Calculated properties

## Al<sub>3</sub>GaN<sub>4</sub> [Pm-3m, No. 221], neutral Ga antisite on the Al site (GaAl), 32-atom cell, from the pure elements
PBE+D3(BJ) results
remark: doubtful: it includes the strain energy of another functional's geometry
formation energy: 2.65 eV

## WVS4 [P-6m2, no. 187], neutral S monovacancy (v(S)) (next to 3 W), pure-element reservoirs, 24-atom supercell
SevenNet-l3i5 (machine-learned potential) results
remark: doubtful: it includes the strain energy of another functional's geometry
formation energy: 2.68 eV